When monoclinic Al2GaAs2Sb (space group Pm, No. 6) is calculated with MACE-MPA-0 (machine-learned potential), the elastic-constant Debye temperature TD is 297.3 K.
When rhombohedral GaNi2Y (space group R-3m, No. 166) is calculated with PBEsol, the elastic-constant Debye temperature TD is 333.4 K.